Simulation summary

theta-alumina, N<sub>O</sub>-N<sub>O</sub> complex, charge +1, spin 1/2, on the O site with 3 Al at a mean 1.79 Å and the O site with 3 Al at a mean 1.79 Å, about C2h symmetry, nucleus: O with 4 Al at 1.76 to 2.00 Å, 2.61 Å from the atom with the most spin, mean of 4 alike
functional: hybrid DFT (HSE06)
remark: this charge is never the stable one
isotropic ¹⁷O hyperfine coupling a: 2.10 MHz
axial ¹⁷O hyperfine coupling b (A∥ = a + 2b): -0.64 MHz
quadrupole coupling eQVzz/h of ¹⁷O: 1.23 MHz
field-gradient asymmetry η: 0.67
net spin on the atom (in its Voronoi cell): 0.002 electrons
net p spin on the atom (in its PAW sphere): 0.002 electrons